First-principles data

BiTaC2 [R3m] by r2SCAN+rVV10+SOC => calculated electronic band gap 0.69 eV
hafnium titanium nitride HfTiN [Cmmm], biaxially strained by +3% in the (001) plane by LAK => density of states N(E) averaged over approximately E_F ± 0.2 eV 0.425 states/eV per atom
LaSO [Cmce], -0.75% [100] uniaxial strain by MACE-MPA-0 (machine-learned potential) => strain energy per atom 0.293 meV per atom, uniaxial tensile stress (negative in compression) -0.644 GPa
Li2BiNbSe6 [P4/m] by GGA-PBEsol => cell parameter a 6.940 angstrom, lattice constant c 5.259 angstrom, crystallographic density D_x 5.176 g cm⁻³, average nearest-neighbor distance 2.647 angstrom, shortest Nb nearest-neighbour distance 2.543 angstrom, first-shell Nb bond distance (max.) 2.629 angstrom